{"compound": "Mo", "space_group": "Im-3m, No. 229", "system": "ordered alloy with Ti on 1 of 16 Mo sites, Mo15Ti cell in Pm-3m, no net charge, uniaxial-stress tension in [100], other stress components zero", "method": "GGA-PBEsol", "remark": "not checked against measurements; earlier instabilities weren't tested; too small to tell from the k-mesh's error", "change in ideal tensile strength relative to the pure host [%]": 0.6}